Computed values

crystal; symmetry; case; theory; outward relaxation of surface Al atoms relative to the slab center [angstrom]
Fe2Al9; P21/c; (111) surface, ending in Al over Al and 2 Al; DFT-r2SCAN; -0.14